According to r2SCAN+rVV10, the etch step (*Si)(*SiF)2SiF + F2(g) → (*Si)(*SiF)SiF2 + *SiF2 (F2 breaking the Si-Si chain bond) on F-terminated Si(110) (one F per surface Si atom) (in-plane cell area of 1.25 nm²) has a change in surface-normal dipole per cell at the TS vs. the pre-reaction surface (outward positive) of -0.07 e Å. According to ωB97X-D3(BJ), the gas-phase oxidative addition Ru(cod)(CO)2 + SiH4 → RuH(SiH3)(cod)(CO)2 (cod: 1,5-cyclooctadiene) has a change in zero-point energy on reaction of 13.8 kJ mol⁻¹. According to DFT-PBEsol, diffusion of the pair of substitutional Ru and a vacancy on Ti sites along the (011) twin boundary in C54 TiSi2 (axes ordered a < b < c) (remark: not checked against measurements) has a segregation energy relative to the same defect in bulk TiSi2 (negative = favourable) of -0.28 eV. According to DD-PBE0 on HSE06 geometries, Os on Ga's site in zinc-blende GaAs [F-43m] (charge 0, spin 1/2, about C3v symmetry, nucleus: Ga with 4 As at 2.45 Å, 8.09 Å from the atom with the most spin, mean of 3 alike) (remark: sensitive to the k-mesh; the isotropic part lacks core polarization) has an isotropic hyperfine parameter a(⁶⁹Ga) of 40.6 MHz and an anisotropic part (A∥ − a_iso)/2 of the ⁶⁹Ga hyperfine interaction of 0.96 MHz. According to a mean-field microkinetic model on optB88-vdW//rev-vdW-DF2 (worse than guessing on published processes), thermal ALD of W on W(110) from WCl5, then SiH4 (doses: 10 Pa for 2 s then 100 Pa for 10 s, with 5 s purges) (remark: this model missed its lab check; some by-products' volatility is assumed; self-limited growth; the outcome rests on a by-product's vapour pressure, which is very unsure) has a net GPC (W, 200 °C) of 4.2 atoms/nm². At the r2SCAN+rVV10 level, the etch step (*Si)3CH + O(g) → (*Si)3C• + OH(g) (O• taking H) on fully H-passivated 4H-SiC(000-1) surface, with one H bonded to every outermost C atom (cell area 0.98 nm²) (remark: this method missed its lab check on barriers; on the hexagonally stacked one of this polytype's two terraces; semilocal DFT tends to lower or remove radicals' barriers; the gas has taken charge in one state, which semilocal DFT tends to put too low) shows an intrinsic activation energy (relative to the adsorbed reactant) of 0.05 eV. At the r2SCAN with half a core hole level, an O atom (neighbours Zn at 1.85 Å (which has 4 O), Zn at 1.87 Å (4 O), Zn at 1.89 Å (4 O)) in amorphous In-Zn oxide (In:Zn = 1:3) (defect-free, quenched sample 6, 1 eV broadening, energy scale calibrated to ZnO's measured peak) (remark: such values missed their lab check; a learned potential made the glass) shows an O K-edge onset energy (σ = 0.25 Mb) of 531.54 eV, an intensity-weighted mean energy of the O K-edge absorption (528–548 eV) of 539.17 eV, an oxygen K-edge absorption peak energy (1st of 3 peaks) of 534.2 eV, an energy position of oxygen K-edge XANES peak 2 of 3 of 536.4 eV and an O K-edge XAS peak energy E_peak (3rd of 3) of 542.9 eV. According to rev-vdW-DF2, atomic F adsorbed on Si-terminated tetragonal WSi2(112) precovered with 4.8 O per nm² (1.24 nm² cell) (remark: this method missed its lab check on clean surfaces; the surface itself rearranges) has a chemisorption or physisorption energy (negative if bound) of -5.91 eV and a change in adsorption energy relative to the clean surface (positive = weaker binding) of -0.25 eV. According to TASK on r2SCAN geometries, AlSb (F-43m) with Te on 6.25% of the Sb sites (1.1×10²¹ cm⁻³) (periodic array of neutral dopants, at the undoped r2SCAN+rVV10 lattice, no spin-orbit coupling) (remark: the same calculation in HSE06 missed its lab check) has a m*_opt (undoped host, rigid bands, same electron concentration) of 0.425 mₑ and an unscreened plasma energy of the undoped host in the rigid-band approximation at the same electron concentration of 1.86 eV. At the DFT-r2SCAN level, a C-for-O substitution adjacent to K in an interstitial position (C_O–K_i) in alpha-quartz SiO2 [P3_221] (total magnetization (μB): 2 for q = +1, 1 for q = 0, metastable minimum for q = 0) shows a ΔQ (+1/0) of 2.64 amu^½ Å and a max. atomic displacement, +1/0 of 0.18 Å. According to optB88-vdW//rev-vdW-DF2, hydrogen transfer from adsorbed SiHI3 to the Si-terminated (10-11) surface of hexagonal MoSi2 to form adsorbed SiI3 (remark: the same calculation in rev-vdW-DF2 missed its lab check; the saddle is mainly another motion than the bond's breaking; further bonds break past the saddle) has an intrinsic activation energy of the surface step, from the adsorbed reactant of 0.19 eV and a TS energy vs. gas-phase reactant of -0.64 eV. According to DD-PBE0 on HSE06 geometries, a Ge-for-Zr substitution adjacent to a Si-for-Zr substitution (Ge_Zr–Si_Zr) in monoclinic ZrO2 (charge -1, spin 1/2, about C1 symmetry, nucleus: Si with 4 O at 1.65 to 1.71 Å, part of the defect, 3.95 Å from the atom with the most spin) (remark: this charge is never the stable one) has a ∫(ρ↑ − ρ↓) dV over the atom's Voronoi cell of 0.002 electrons. According to DFT-HSE06, a Ti-for-Hf substitution adjacent to H in an interstitial position (Ti_Hf–H_i) in ferroelectric orthorhombic HfO2 (lowest-energy configuration for each charge state) (remark: the supercell may bias an open shell's anisotropy; not checked against measurements) has a gradient of formation energy against tensile biaxial strain, (001) plane, charge -2, p-type limit (EF at VBM) of -12 meV/% and a ∂E_form/∂ε for [100] uniaxial loading with free lateral relaxation, tensile strain positive, charge -2, Fermi energy at the VBM of 54 meV/%. According to PBE0-D3(BJ)//ωB97X-D3(BJ), gas-phase dissociative attachment (e + ZrF4(PH3) → F + ZrF3(PH3)⁻, anion made up of weakly associated fragments) (remark: not checked against measurements) has a reaction threshold energy from thermochemistry at 0 K of 5.93 eV. According to DFT-HSE06, a Ru-for-In substitution (Ru_In) in InAlP2 [P-4m2] has a most positive thermodynamically stable charge state of 1 e. At the PBEsol + a Boltzmann size-effect model level, CaAg2 [Imma] (orientation-averaged, single crystal, diffuse surface scattering (p = 0)) (remark: not checked against measurements; its bulk resistivity comes from a calculation that missed its lab check) shows a thin-film resistivity at 295 K and 5 nm thickness of 22.0 micro-ohm cm, a thin-film resistivity at 295 K and 10 nm thickness of 15.3 micro-ohm cm, a thin-film resistivity at 295 K and 20 nm thickness of 11.5 micro-ohm cm and a thin-film resistivity at 295 K and 50 nm thickness of 9.13 micro-ohm cm. At the RPBE//rev-vdW-DF2 level, Cl elimination from adsorbed SiH2Cl2 to adsorbed SiH2Cl on Si-terminated PtSi(011) (lattice axes b < a < c) carrying 15.8 preadsorbed Si/nm² (A = 1.58 nm²) (remark: not checked against measurements; the surface itself rearranges; the layer rearranges into a lower form than its reference; the search may have missed a lower arrangement of the layer) shows a ΔE of reaction with adsorbates at infinite separation of -1.07 eV. At the r2SCAN-D4/SMD//B3LYP-D4 with 12 explicit outer waters level, the ionization equilibrium [Fe(C2HO4)(H2O)4]⁺ ⇌ H⁺ + [Fe(C2O4)(H2O)4] in aqueous media (ligand, in any protonation state: oxalate) (remark: the same calculation in ωB97M-V/SMD missed its lab check; the method's mean absolute error on like measurements is 2.6 log units) shows an ionisation constant pKa at 25 °C of -0.5. According to r2SCAN+rVV10, a surface Ti atom (bonded to 5 N, and to O of the adsorbate; 0.2 Å above the adsorbate-free surface's top heavy atom) beside the adsorbed product of the step H2O → OH* + H* (H2O dissociates at a bond to H) on clean TiN(100) surface (at a coverage of 0.86/nm²) (remark: the product may have lower forms) has a smallest bond length d(Ti–N) of 2.13 Å, a longest Ti-N bond distance of 2.35 Å and a Ti–O(ads) bond length of 1.83 Å. At the DFT-PBEsol level, Al-doped zinc-blende Zn0.67Mg0.33O (8.33% of cation sites) with 4.17% compensating cation vacancies (fully relaxed Zn26Mg16Al4O48 supercell, one special quasi-random structure) (remark: not checked against measurements) shows an E − Ewz of 30.9 meV per formula unit. At the DFT-PBEsol level, the band of the bend of OH bonded to two Al (mixed with the bend of OH bonded to two Al and Hf; the 2nd highest in wavenumber of 3 such; 5 modes per cell) at the reacting site before the step O-H* + (O)2HfCl2* → (O)3HfCl* + HCl (earlier: HfCl4 binds at O-H and loses Cl as HCl, then the grafted group loses Cl as HCl to another O-H) on hydroxylated α-Al2O3(0001) surface with 15.3 bridging OH groups per nm² (simulation cell of 1.4 nm²) (remark: such values missed their lab check in r2SCAN+rVV10) shows a harmonic band position averaged over modes with intensities as weights of 883 cm⁻¹. According to DFT-r2SCAN, Mn diffusion via vacancies in NbN [P-6m2] (replacing niobium, with a niobium-site vacancy as its partner) has a net Bader charge of the Mn atom in the transition state of 1.07 e, a Mn magnetic moment at the saddle point of 3.68 μ_B, a saddle-point relaxation volume of -3.8 Å^3, a shortest Mn–N separation in the transition-state geometry of 2.25 Å and a shortest Mn–Nb separation in the transition-state geometry of 2.85 Å. According to DFT-r2SCAN, an O atom (bonded to 3 Ga; 3.58 Å from the defect) at an O vacancy (charge +2; the missing O was bonded to 3 Ga; nearest metals Ga at 2.4 Å, Ga at 2.7 Å, Ga at 2.8 Å, Ga at 3.0 Å and Ga at 3.0 Å) in am-Ga2O3 (remark: not checked against measurements; a learned potential made the glass; without the cell's charged background, about 0.2 eV higher per unit of positive charge; with the core hole its sign may differ) has an initial-state chemical shift of the O 1s binding energy from its mean in the defect-free film of 0.56 eV and an initial-state oxygen 1s core-electron binding energy minus that of the same atom without the defect of -0.13 eV. At the optB88-vdW//rev-vdW-DF2 level, the reaction (CH3)2NNH2* → N(CH3)2* + NH2* on Mo(110) precovered with 1.8 CH2CHCHCH2 per nm² (1.12 nm² cell) (remark: the same calculation in rev-vdW-DF2 missed its lab check on clean surfaces' barriers; the layer has a lower arrangement that the search missed; any barrier to entering the layer is left out) shows a TS energy vs. gas-phase reactant of -1.33 eV.